With r²SCAN, we obtain for HfNb2O8Ti in Pm an electronic DOS in a window of about ±0.4 eV centered on the Fermi energy of 0.438 states/eV per atom.
Calculations on Ga10HfMn2Sr in Pmmm with PBE yield an electronic DOS in a window of about ±0.4 eV centered on the Fermi energy of 0.668 states/eV per atom.
With PBE, we obtain for Pt2Re2S7Se in P3m1 an electronic DOS in a window of about ±0.4 eV centered on the Fermi energy of 0.742 states/eV per atom, a spin polarization ratio near the Fermi energy of 1.55 % and a largest local magnetic moment (spin contribution) of 0.226 μ_B.
With LDA, we obtain for Mo3Se8W in Pm an electronic DOS in a window of about ±0.4 eV centered on the Fermi energy of 0.299 states/eV per atom.
Calculations on cupric oxide in P63/mmc (at 2 GPa) with PBE+D3(BJ) (remark: doubtful) yield an electronic DOS in a window of about ±0.4 eV centered on the Fermi energy of 0.942 states/eV per atom.
With PBE, we obtain for CoS in P63/mmc an electronic DOS in a window of about ±0.4 eV centered on the Fermi energy of 0.969 states/eV per atom.
With LAK, we obtain for Hf2ZrC3 in Cmmm an electronic DOS in a window of about ±0.4 eV centered on the Fermi energy of 0.109 states/eV per atom.
Calculations on PdSeTe in P21/c (uniaxial strain ∥ [001]: +0.8%) with PBEsol (remark: doubtful: this method may have relaxed the cell to another structure than the given one) yield an electronic DOS in a window of about ±0.4 eV centered on the Fermi energy of 0.573 states/eV per atom, an E_strain of 0.417 meV/atom and a σ_uniaxial (tensile > 0) of 0.716 GPa.
With rVV10, we obtain for AsGa2I in P3m1 (in the Ga2PI lattice) (remark: doubtful) an electronic DOS in a window of about ±0.4 eV centered on the Fermi energy of 0.216 states/eV per atom.
With PBE, we obtain for HfSi4Ti3 in P21/m (+3% biaxial strain parallel to (001), zero out-of-plane strain) an electronic DOS in a window of about ±0.4 eV centered on the Fermi energy of 0.450 states/eV per atom, an E_strain of 26.55 meV/atom and a mean in-plane stress (negative in compression) of 9.000 GPa.
Calculations on AsGa2N in Cm (+1% biaxial strain parallel to (001), zero out-of-plane strain) with vdW-DF-cx yield an electronic DOS in a window of about ±0.4 eV centered on the Fermi energy of 0.084 states/eV per atom, an E_strain of 2.213 meV/atom and a mean in-plane stress (negative in compression) of 2.040 GPa.
Calculations on Mo5N8W3 in Cm (under biaxial strain of +2% in the (001) plane) with PBE yield an electronic DOS in a window of about ±0.4 eV centered on the Fermi energy of 0.378 states/eV per atom, an E_strain of 12.02 meV/atom and a mean in-plane stress (negative in compression) of 9.089 GPa.
Calculations on Ge4NbSi4VW2 in Pmmm with PBE yield an electronic DOS in a window of about ±0.4 eV centered on the Fermi energy of 0.320 states/eV per atom.
With LDA, we obtain for Ag4Co in P-1 an electronic DOS in a window of about ±0.4 eV centered on the Fermi energy of 0.874 states/eV per atom and a largest local magnetic moment (spin contribution) of 1.648 μ_B.
With LDA, we obtain for rhenium trioxide in P6322 an electronic DOS in a window of about ±0.4 eV centered on the Fermi energy of 0.267 states/eV per atom and a structural energy difference relative to the Pm-3m form of 61.49 meV/atom.
With PBE+D3(BJ), we obtain for Mo3VS7Se in Cm (at 4 GPa) (remark: doubtful) an electronic DOS in a window of about ±0.4 eV centered on the Fermi energy of 0.250 states/eV per atom.
With PBEsol, we obtain for C6NbTa5 in Pmmm (under biaxial strain of +1.5% in the (001) plane) an electronic DOS in a window of about ±0.4 eV centered on the Fermi energy of 0.324 states/eV per atom, an E_strain of 10.31 meV/atom and a mean in-plane stress (negative in compression) of 10.05 GPa.
Calculations on HfNbAlC in P-6m2 (P-6m2 order with 33% unlike pairs) with RPBE yield an electronic DOS in a window of about ±0.4 eV centered on the Fermi energy of 0.322 states/eV per atom.
Calculations on Ba3Nb2O9Sn in P4/mmm with PBE yield an electronic DOS in a window of about ±0.4 eV centered on the Fermi energy of 0.193 states/eV per atom.
Calculations on MgZn2-type CaLi2 with r²SCAN yield an electronic DOS in a window of about ±0.4 eV centered on the Fermi energy of 0.647 states/eV per atom.
With LDA (VWN), we obtain for TaB2 in P63/mmc (remark: doubtful) an electronic DOS in a window of about ±0.4 eV centered on the Fermi energy of 0.096 states/eV per atom.
With r²SCAN, we obtain for Ca3Ge8La in P-4m2 (under biaxial strain of -0.5% in the (100) plane) an electronic DOS in a window of about ±0.4 eV centered on the Fermi energy of 0.284 states/eV per atom, an E_strain of 0.332 meV/atom and a mean in-plane stress (negative in compression) of -0.507 GPa.
With r²SCAN, we obtain for Pt3RuSi4Zr4 in Pm an electronic DOS in a window of about ±0.4 eV centered on the Fermi energy of 0.479 states/eV per atom.
With r²SCAN, we obtain for NaNb4O5F in P4/mmm an electronic DOS in a window of about ±0.4 eV centered on the Fermi energy of 0.202 states/eV per atom.